| Compound | Symmetry | System | Theory | Remark | Relative volume change [%] |
|---|---|---|---|---|---|
| hexagonal boron nitride | - | pressure: 2 GPa | rev-vdW-DF2 | - | -4.625 |
| alpha-lithium aluminate | - | pressure: 6 GPa | DFT (PBE) | - | -3.947 |
| TaMo2CrN4 | P3m1 | pressure: 3 GPa | DFT (PBEsol) | doubtful | -0.799 |
| Mo4RuCo | R-3m | pressure: 6 GPa | DFT (PBEsol) | - | -2.689 |